Computed values

compound & symmetry & system & functional & remark & result \\
\hline
Nb$_{5}$Si$_{3}$ & P6$_{3}$/mcm, #193 & platinum incorporated on the silicon sublattice (PtSi), 16.7% Pt & HISS & - & DOS within ~0.4 eV of E$_{F}$ 0.403 states/eV per atom \\
SnGe$_{7}$ & C2/m, #12 & neutral germanium-on-tin antisite (GeSn), 32-atom cell, Ge-rich & OFR2 & doubtful: it includes the strain energy of another functional's geometry & E$_{f}$ 0.13 eV \\
Nb$_{2}$Ba$_{2}$O$_{7}$(110) surface & C2/m, #12 & 6.2 Å film & r2SCAN+rVV10 & - & surface energy 0.59 J/m^2 \\
ZnBa$_{2}$O$_{3}$ & C2/c, #15 & cesium incorporated on the barium sublattice (CsBa) (site 1 of 2), 1 in 8 & r2SCAN+D3(BJ) & doubtful: it includes the strain energy of another functional's geometry & substitution energy E$_{sub}$ 4.29 eV \\
CuSr$_{2}$Ge$_{2}$ & - & slab cut parallel to the (010) plane, about 9 Å thick (on the ordered crystal's own axes) & HSE06 & doubtful: this k-mesh is coarse for a metal & E$_{vac}$ − E$_{F}$ 2.78 eV \\
Cu$_{9}$Pd$_{2}$Pt & P4/mmm, #123 & neutral copper vacancy defect (VCu) (site 2 of 4), 48-atom cell & PBEsol & - & DOS within ~0.4 eV of E$_{F}$ 0.435 states/eV per atom \\
ScZrRuFe & F-43m & (110) surface, 8.9 Å film & PBEsol & - & average nearest-neighbour interatomic distance 2.654 Å; slab thickness d between the centres of the outermost atoms 6.929 Å; shortest interatomic contact 2.617 Å \\
Mo$_{5}$Nb$_{2}$Ti & I4/mmm, #139 & - & r2SCAN+rVV10 & - & DOS within ~0.4 eV of E$_{F}$ 0.792 states/eV per atom \\
Co$_{6}$Zr$_{2}$B & Fm$\bar{3}$m, #225 & nickel incorporated on the cobalt sublattice (NiCo), 1 in 24 & PBEsol & - & substitution energy E$_{sub}$ -0.27 eV \\
Nb$_{2}$Ti$_{2}$SrO$_{6}$ & P4/mmm, #123 & - & r2SCAN & - & calculated gap between the highest occupied and lowest unoccupied levels 0.000 eV \\
Ga$_{3}$NiMg$_{2}$(010) surface & Cmcm, #63 & 4.2 Å film & PET-OMat-S (machine-learned potential) & - & surface energy 0.99 J/m^2 \\
GaAlAg$_{2}$Mg$_{2}$Ba$_{2}$ & Pm, #6 & - & mBEEF & doubtful: it includes the strain energy of another functional's geometry & energy relative to the composition-weighted average of BaMgAgGa and BaMgAgAl in their R3m forms 0.446 meV/atom \\
Al$_{4}$Ni$_{5}$Sc(110) surface & P4/mmm, #123 & 4.1 Å film & HSE06 & doubtful: it includes the strain energy of another functional's geometry & surface energy 1.61 J/m^2 \\
Al$_{2}$TeSe$_{4}$ & I4/m, #87 & - & HSEsol & doubtful & electron effective mass 0.64 m_e \\
SrSnO3 & Cmcm & (110) surface, 6.1 Å film & HSE06 & - & average nearest-neighbour interatomic distance 2.074 Å; slab thickness d between the centres of the outermost atoms 5.194 Å; shortest interatomic contact 1.939 Å \\
GaIn$_{6}$As$_{7}$ & P1, #1 & tellurium incorporated on the arsenic sublattice (TeAs) (site 3 of 4), 1 in 14 & LAK & doubtful: it includes the strain energy of another functional's geometry & substitution energy E$_{sub}$ 0.65 eV \\
HgCa & - & slab cut parallel to the (110) plane, about 10 Å thick, with Mg for the outermost Hg & PBEsol+D3 & - & E$_{vac}$ − E$_{F}$ 3.29 eV \\
Al$_{6}$CuRu$_{3}$ & Amm2, #38 & neutral aluminum vacancy defect (VAl) (site 2 of 6), 30-atom cell, from the pure elements & PBEsol & - & E$_{f}$ 1.66 eV \\
Ru$_{2}$CsP$_{2}$ & I4/mmm, #139 & - & BEEF-vdW & - & DOS within ~0.4 eV of E$_{F}$ 0.505 states/eV per atom \\
half-Heusler BiPtCe(110) surface & - & 9.6 Å film & PBEsol & - & average nearest-neighbour interatomic distance 2.816 Å; slab thickness d between the centres of the outermost atoms 7.462 Å; shortest interatomic contact 2.713 Å \\
Sr3LaTaAl3O12 & Amm2 & neutral O vacancy (site 6 of 7), 40-atom cell, from the pure elements & PBEsol & - & E$_{f}$ 0.55 eV \\
MoWSe$_{2}$Te$_{2}$ & Pmm2, #25 & - & optB88-vdW & - & calculated largest spacing between adjacent energy levels near the Fermi level 0.714 eV; calculated gap between the highest occupied and lowest unoccupied levels 0.714 eV \\
Co$_{4}$Ta$_{3}$Ge$_{2}$Si$_{2}$ & Immm, #71 & - & HSE06 & doubtful: it includes the strain energy of another functional's geometry & ΔE$_{f}$ -0.33 eV atom⁻¹ \\
TiHfN & P3m1, #156 & neutral hafnium vacancy defect (VHf), 27-atom cell & r2SCAN & - & DOS within ~0.4 eV of E$_{F}$ 0.700 states/eV per atom \\